First-principles data

With hybrid DFT (HSE06), we obtain for Y2TeSeS (R3m) a calculated lowest direct bandgap of 1.98 eV.
With DFT (PBE), we obtain for CuMnCl4 (I-4) a calculated lowest direct bandgap of 0.22 eV.
Calculations on Cs2CuGaCl6 (Imm2) with hybrid DFT (HSE06) yield a calculated lowest direct bandgap of 2.25 eV.
Calculations on B3AsO6 (C2) with hybrid DFT (HSE06) yield a calculated lowest direct bandgap of 6.47 eV.
With hybrid DFT (HSE06), we obtain for MgTiIrGa (F-43m) a calculated lowest direct bandgap of 1.72 eV.
Calculations on Li3BiO4 (P2/c) with DFT (PBE) yield a calculated lowest direct bandgap of 1.61 eV.
Calculations on Fr4SnBi2Te (Cm) with hybrid DFT (HSE06) yield a calculated lowest direct bandgap of 0.88 eV.
Calculations on Be3(SO4)2Cl2 (Fdd2) with hybrid DFT (HSE06) yield a calculated lowest direct bandgap of 7.99 eV, a density of 1.95 g cm⁻³ and an energy above the convex hull of competing phases of 45 meV atom⁻¹.
With hybrid DFT (HSE06), we obtain for Sr3Er2O6 (R-3c) (remark: 4f levels left out) a calculated lowest direct bandgap of 5.19 eV.
With hybrid DFT (HSE06), we obtain for phenakite-type lithium molybdate a calculated lowest direct bandgap of 6.00 eV.
With DFT (r2SCAN), we obtain for BeAl2S4 (I-42m) a calculated lowest direct bandgap of 3.44 eV.
Calculations on HgCdTe2 (Cmmm) with hybrid DFT (HSE06) yield a calculated lowest direct bandgap of 0.81 eV.
With DFT (PBE), we obtain for InTeI (P21/c) a calculated lowest direct bandgap of 1.77 eV.
Calculations on CuHgO2 (I41/a) with DFT (r2SCAN) yield a calculated lowest direct bandgap of 0.81 eV.
Calculations on molybdenum tribromide (P63/mcm) with r2SCAN+U+rVV10 yield a calculated lowest direct bandgap of 3.33 eV.
Calculations on KSnAs (P63mc) with DFT (r2SCAN) yield a calculated lowest direct bandgap of 0.71 eV.